Simulation summary

Q: What does r2SCAN give for Ag2CuIn [P3m1] (applied [11-20]–[0001] shear of +2.25%)?
A: The density of states within about 0.2 eV of the Fermi level is 0.273 states/eV per atom, the mean Fermi velocity is 10.79 10⁵ m/s, the energy relative to the unstrained cell is 0.724 meV/atom and the shear stress is 0.663 GPa.